{"formula": "chalcopyrite copper thiogallate", "case": "(102) surface", "xc": "r²SCAN", "surface energy [J/m²]": 0.6}